Task: estimate the r2SCAN ΔSCF on r2SCAN+rVV10 geometries result for an N atom (bonded to 2 C and Si, and to Al of the surface) of intact adsorbed SiMe3(NMe2) on (0001) surface of AlN with three fluorine atoms for every four outermost aluminum atoms (surface coverage 1.00 nm⁻²) (remark: its lab check passed, but had no case like this; the slab has an unscreened polarization field; a bond of the surface opens).
Answer: core-hole screening contribution to the N 1s BE shift relative to the substrate signal 0.38 eV